crystal & space group & case & theory & remark & reciprocal of the direction-averaged inverse hole effective mass [m₀] \\
\hline
PbAs2Se2Te2 & R-3m & sheet, 2 layers & DFT-LDA & - & 0.388 \\
CdCl$_{2}$ & R$\bar{3}$m & nanosheet, N = 3 layers & DFT-LDA & doubtful & 1.046 \\
GeHfSiN$_{4}$ & P2$_{1}$/m & - & GGA-PBEsol & - & 1.574 \\
Be$_{6}$ZnCdO$_{8}$ & Imm2 & - & mBJ & - & 1.775 \\
Hf$_{3}$ZrSe$_{8}$ & - & nanosheet & GLLB-SC & - & 0.218 \\
HfZrBr$_{8}$ & P2 & - & r2SCAN+D3(BJ) & doubtful & 1.386 \\
Mg$_{3}$Cd$_{2}$Be$_{2}$ZnS$_{8}$ & P2 & - & GGA-PBE & doubtful & 0.639 \\
BiSbSe2Te & C2/m & sheet, 2 layers & PBE+D3(BJ) & - & 0.322 \\